compound	symmetry	case	theory	volume [Å³/atom]
MoPt	Pmma, no. 51	+1% axial strain in the [001] direction	OFR2	15.0